DFT results

1. monoclinic zirconium(IV) oxide, pair made of a substitutional magnesium impurity at the zirconium site and a substitutional nitrogen impurity at the oxygen site, charge 0, spin 1/2, on the O site with 3 Zr at a mean 2.09 Å, about C1 symmetry, nucleus: Zr with 6 O at 2.11 to 2.22 Å and 1 N at 2.24 Å, 2.24 Å from the atom with the most spin: HSE (remark: the isotropic part is numerically unsure by about 3 MHz; the isotropic part lacks core polarization) isotropic ⁹¹Zr hyperfine coupling a 15.1 MHz
2. HfZrO4 (hafnium zirconate) (space group Pc, #7), pair made of a substitutional aluminum impurity at the hafnium site and a substitutional tantalum impurity at the hafnium site, polar orthorhombic phase, Hf and Zr in alternate (001) planes, charge -1, spin 1/2, about C1 symmetry, nucleus: Zr with 7 O at 2.08 to 2.29 Å, 3.39 Å from the atom with the most spin: PBEsol on HSE06 geometries (remark: hardly checked against measurements for such a metal; the isotropic part is numerically unsure by about 3 MHz; the isotropic part lacks core polarization) isotropic ⁹¹Zr hyperfine coupling a -2.89 MHz